Computed values

elementary step N$_{2}$O* → NO* + N* on EtCp-covered Ru(0001) (1.9 EtCp nm⁻²), slab area 1.59 × 10⁻¹⁴ cm² per cell / rev-vdW-DF2 / N···N distance in the TS, breaking bond: 1.70 angstrom / rigid-slab imaginary frequency at the first-order saddle point, given as a positive number: 321 cm^-1 / Bader charge on the adsorbate in the transition state (net): -1.35 e / zero-point energy correction to the forward activation energy: -0.02 eV